DFT results

When CO2* → CO* + O* on the Mo/Si-terminated (110) surface of tetragonal MoSi2 is calculated with harmonic transition-state theory on RPBE//rev-vdW-DF2, the log10(k_1/s⁻¹), forward step, T = 200 °C is 10.9, the log10(k_1/s⁻¹), forward step, T = 300 °C is 11.3, the log10(k_1/s⁻¹), forward step, T = 400 °C is 11.7, the common logarithm of the rate constant of the back reaction in s⁻¹ per site, at 300 °C and unit coverages is -3.6 and the log10 of the reactive uptake coefficient per gas-surface collision at T = 300 °C is -5.4. We ran harmonic transition-state theory on rev-vdW-DF2 on the reaction iPr-dad* → 2 CH3CH(CH3)NCH* on Si-terminated CoSi2(111) (iPr-dad: 1,4-diisopropyl-1,4-diazabutadiene) (remark: this method missed its lab check on barriers) and found that its log10(k_1/s⁻¹), forward step, T = 200 °C is 4.2, its log10(k_1/s⁻¹), forward step, T = 300 °C is 5.9, its log10(k_1/s⁻¹), forward step, T = 400 °C is 7.0, its common logarithm of the rate constant of the back reaction in s⁻¹ per site, at 300 °C and unit coverages is 3.1 and its log10 of the reactive uptake coefficient per gas-surface collision at T = 300 °C is 0.0. We ran harmonic transition-state theory on optB88-vdW//rev-vdW-DF2 on Rh(cyclo[CCHCHCHCH])(C2H4)2* → Rh(C2H4)2* + cyclo[CCHCHCHCH]* on the Al/Rh-terminated RhAl(110) surface (remark: the same calculation in rev-vdW-DF2 missed its lab check on barriers) and found that its log10(k_1/s⁻¹), forward step, T = 200 °C is 8.7, its log10(k_1/s⁻¹), forward step, T = 300 °C is 9.5, its log10(k_1/s⁻¹), forward step, T = 400 °C is 10.0 and its common logarithm of the rate constant of the back reaction in s⁻¹ per site, at 300 °C and unit coverages is 8.3. When the formation of Mo(NH)Cl3* and Cl* from Mo(NH)Cl4* on the Mo/N-terminated β-Mo2N(001) slab is calculated with harmonic transition-state theory on optB88-vdW//rev-vdW-DF2 (remark: the same calculation in rev-vdW-DF2 missed its lab check on barriers), the log10(k_1/s⁻¹), forward step, T = 200 °C is 11.0, the log10(k_1/s⁻¹), forward step, T = 300 °C is 11.3 and the log10(k_1/s⁻¹), forward step, T = 400 °C is 11.6. We ran harmonic transition-state theory on r2SCAN+rVV10//rev-vdW-DF2 on Si(CH3)2(OH)* dissociation into Si(CH3)(OH)* and CH3* on W(110) (remark: the same calculation in rev-vdW-DF2 missed its lab check on barriers) and found that its log10(k_1/s⁻¹), forward step, T = 200 °C is 6.9, its log10(k_1/s⁻¹), forward step, T = 300 °C is 8.0, its log10(k_1/s⁻¹), forward step, T = 400 °C is 8.7 and its common logarithm of the rate constant of the back reaction in s⁻¹ per site, at 300 °C and unit coverages is 3.0. We ran harmonic transition-state theory on rev-vdW-DF2 on the dissociation of adsorbed SiH2I2 into adsorbed SiH2I and I on the Co/Si-terminated CoSi(100) surface (remark: this method missed its lab check on barriers; an adsorbate has partly split; it probably has a faster way to split) and found that its log10(k_1/s⁻¹), forward step, T = 200 °C is 11.1, its log10(k_1/s⁻¹), forward step, T = 300 °C is 11.3 and its log10(k_1/s⁻¹), forward step, T = 400 °C is 11.4. When the breakup of surface-bound TiNCl into surface-bound TiCl and N fragments on (100)-oriented, N/Ti-terminated TiN is calculated with harmonic transition-state theory on r2SCAN+rVV10//rev-vdW-DF2 (remark: the same calculation in rev-vdW-DF2 missed its lab check on barriers), the log10(k_1/s⁻¹), forward step, T = 200 °C is -26.1, the log10(k_1/s⁻¹), forward step, T = 300 °C is -19.3, the log10(k_1/s⁻¹), forward step, T = 400 °C is -14.5 and the common logarithm of the rate constant of the back reaction in s⁻¹ per site, at 300 °C and unit coverages is 8.0. We ran harmonic transition-state theory on rev-vdW-DF2 on SiHI2* dissociation to SiHI* + I* on Ni-terminated δ-Ni2Si(100) (cell axes ordered b < a < c) (remark: this method missed its lab check on barriers; no saddle was found on the path; further bonds break past the saddle) and found that its log10(k_1/s⁻¹), forward step, T = 200 °C is 13.0, its log10(k_1/s⁻¹), forward step, T = 300 °C is 13.1, its log10(k_1/s⁻¹), forward step, T = 400 °C is 13.1 and its common logarithm of the rate constant of the back reaction in s⁻¹ per site, at 300 °C and unit coverages is 8.2.